Formula & Space group & Theory & Result \\
\hline
Cs$_3$Sc$_6$S$_{10}$ & No. 6 & r2SCAN+rVV10 & density 3.46 g/cm³; energy above competing phases 56 meV/atom; cohesive energy 5.13 eV/atom; states at Fermi level 0.19 per eV per atom \\
Au$_5$Zn (0001) surface & No. 155 & r2SCAN meta-GGA & surface energy 0.86 J/m2 \\
Cs$_5$Ir$_{14}$O$_{28}$ & No. 174 & r2SCAN meta-GGA & shear modulus 21 GPa; Young's modulus 54 GPa \\
PbHfO$_3$ (01$\bar{1}$2) surface & No. 161 & r2SCAN+rVV10 & surface energy 1.26 J/m2 \\
Eu$_3$Al$_2$Si$_3$O$_{12}$ & No. 230 & HSE06 hybrid DFT & calculated band gap 1.32 eV \\
HfSnO$_4$ (017) surface & No. 38 & r2SCAN meta-GGA & surface energy 1.48 J/m2 \\
Zr$_3$Ru$_4$Bi & No. 166 & r2SCAN+rVV10 & density 10.57 g/cm³; energy above competing phases 55 meV/atom; cohesive energy 6.39 eV/atom; states at Fermi level 0.34 per eV per atom \\
TaW8 & P-3m1 & r2SCAN meta-GGA & density 18.94 g/cm³; energy above competing phases 0 meV/atom; cohesive energy 8.02 eV/atom; states at Fermi level 0.34 per eV per atom \\
CdAl$_2$S$_4$ (001) surface & No. 121 & r2SCAN+rVV10 & surface energy 0.79 J/m2 \\
Pt3GeO8 & C2/m & an optimally tuned hybrid (PBE-based) & tuned share of exact exchange at short range 21.6 %; spread of the Wannier function that it's tuned on 0.83 Å² \\
Sr$_3$C$_{14}$O$_3$ & No. 174 & r2SCAN+rVV10 & calculated band gap 0.00 eV \\
LiSrCaMg$_2$ScN$_4$ & No. 11 & r2SCAN meta-GGA & density 3.42 g/cm³; energy above competing phases 36 meV/atom; cohesive energy 4.28 eV/atom \\
Ca4MgTe3Se2 & Cm & r2SCAN meta-GGA & density 4.15 g/cm³; cohesive energy 4.05 eV/atom \\
TlPt$_2$Se$_3$ & No. 164 & r2SCAN+rVV10 & shear modulus 24 GPa; Young's modulus 60 GPa \\
CaHf$_{15}$C$_8$N$_8$ (101) surface & No. 6 & DFT-LDA & surface energy 1.88 J/m2 \\
B11C12N9 & P-6m2 & HSE06 hybrid DFT & calculated band gap 1.45 eV \\